Calculated properties

r2SCAN run on V2Co3Ru (space group Cmmm) finished: bulk modulus B_0 = 209 GPa
r2SCAN+U run on monoclinic NaTiCl2F2 (space group No. 15) finished: Néel transition temperature = 0.78 K, magnetic ordering temperature in the mean-field approximation = 1.9 K, Weiss temperature = -1.9 K, bandwidth of the spin-wave dispersion = 0.96 meV, max. magnon speed = 0.49 km/s
r2SCAN run on Ca2Pd4GaSn3 (space group P-4m2) finished: absorption cross section per unit volume of a small sphere in water from 400 to 700 nm = 38 μm²/μm³, absorption cross section per unit volume of a small sphere in water from 700 to 1350 nm = 4.3 μm²/μm³
r2SCAN run on orthorhombic Y2CoPdGe4 (space group No. 38) finished: number of 4d electrons per yttrium atom in filled states = 2.1, Y 4d-band center vs. E_F (occupied states) = -2.64 eV, number of 3d electrons per cobalt atom in filled states = 8.0, Co 3d-band center vs. E_F (occupied states) = -1.73 eV, number of 4d electrons per palladium atom in filled states = 9.2, Pd 4d-band center vs. E_F (occupied states) = -4.21 eV
r2SCAN run on rhombohedral BaNi12B6 (space group No. 166) finished: hyperbolic window width = 0.00 eV, average interband ε₂ between 800 and 2500 nm = 42
r2SCAN run on rhombohedral Y8Pt3Se4S (space group No. 166) finished: number of 3p electrons per sulfur atom in filled states = 4.7, S 3p-band center vs. E_F (occupied states) = -4.90 eV
HSE06 run on monoclinic Zr4ON3F5 (space group No. 14) finished: theoretical direct gap E_g^dir = 3.76 eV, theoretical E_g^SOC = 3.62 eV
r2SCAN run on BaSn4(PO4)6 (space group R-3) finished: energy above hull (E_hull) = 0.0 meV/atom, cohesive energy E_c = 5.30 eV atom⁻¹, D_calc = 4.13 g cm⁻³, formation energy per atom including spin-orbit coupling = -2.335 eV atom⁻¹